First-principles data

According to PBEsol, Sc2In2BN5 (space group R3m) has a mh* (harmonic average over directions) of 0.689 mₑ.

According to r²SCAN+D3(BJ), C5H4Br2OS2 (space group C2/c) has a mh* (harmonic average over directions) of 1.137 mₑ.

At the PBEsol level, ordered Y2Ga0.5Sc0.5N3 (space group C2/m) shows a mh* (harmonic average over directions) of 0.408 mₑ.

At the PBEsol level, Tl2CdTiS4 (space group I-42m) shows a mh* (harmonic average over directions) of 0.690 mₑ.

According to TM, SrMg2O3 (space group Immm) (on the lattice of BaMg2O3) has a mh* (harmonic average over directions) of 0.893 mₑ.

At the r²SCAN+rVV10 level, BaIn2SnO6 (space group R-3) (on the lattice of SrIn2SnO6) (remark: doubtful) shows a mh* (harmonic average over directions) of 1.932 mₑ.

At the LDA level, ordered MoSSe0.5Te0.5 (space group P3m1) (-2% biaxial strain in the (0001) plane) shows a mh* (harmonic average over directions) of 1.356 mₑ.

According to PBEsol+SOC, CuPt-ordered GaP0.5As0.5 (at 1 GPa) has a mh* (harmonic average over directions) of 0.142 mₑ.